| Formula | System | Theory | Remark | C_Q(¹⁷O) [MHz] | Asymmetry parameter η of the electric field gradient tensor |
|---|---|---|---|---|---|
| InGaZnO4 (amorphous, quench rate = 270 K/ps) | O atom (bonded to 1 In and 2 Ga; 2.26 Å from the defect) at an O vacancy (charge +2; the missing O was bonded to 3 In and 1 Ga; nearest metals In at 2.2 Å, In at 2.3 Å, Ga at 2.3 Å, In at 2.7 Å and In at 3.4 Å) | r2SCAN | such values missed their lab check; a learned potential made the glass; the structure isn't a minimum in HSE06 | 5.77 | 0.59 |